When Al₂NiRu₄W [R3̄m] ((101̄0) biaxial strain, ε = -1.2%) is calculated with HSEsol, the calculated bandgap energy is 0.00 eV. When AlCo₃Ge₂WZr₂ [Pm] is calculated with PET-OMat-S (machine-learned potential), the lowest optical phonon frequency at Γ (imaginary shown as negative) is 58.81 cm^-1. When InNi₂Y₂ [Immm] is calculated with r2SCAN, the ρ is 6.823 g/cm^3, the nearest-neighbor distance averaged over all atoms is 2.650 Å, the lattice constant a is 4.321 Å, the unit-cell parameter b is 5.640 Å, the lattice parameter c is 8.188 Å and the ⟨d⟩ from the In site to its 4 NNs is 2.715 Å. When AlMg₃Pd₄ [I4/mmm] is calculated with r2SCAN, the volume per atom is 15.3 Å^3/atom.